First-principles data

When a (11-20)-oriented Al₃Si₉O₃N₁₃ surface (No. 176) is calculated with DFT (r2SCAN), the γ_surf is 2.5 J/m^2.
When HfFe₆Sn₆ (No. 191) is calculated with DFT (r2SCAN), the calculated density is 9.19 g/cm³, the energy relative to competing phases is 65 meV per atom, the energy of cohesion is 4.14 eV/atom and the DOS at EF is 0.25 per eV per atom.
When BaCu₂O₄ (No. 65) is calculated with r²SCAN+rVV10, the average volume per atom is 15 Å³ per atom.
When ordered In₀.₅Ga₀.₅Te (No. 160) (temperature: 600, bands: hse06, carriers: electrons, doping: 19) is calculated with phonons at Γ and the response to a field (r²SCAN+rVV10), the total (electronic + ionic) dielectric constant passed to AMSET is 10.9 and the effective polar phonon energy is 22 meV.